crystal  symmetry  case  functional  electronic density of states near the Fermi level (within about 0.2 eV) [states/eV per atom]
monoclinic FeCo2NiB4  Pm  +2% (010) biaxial strain  MS2  0.287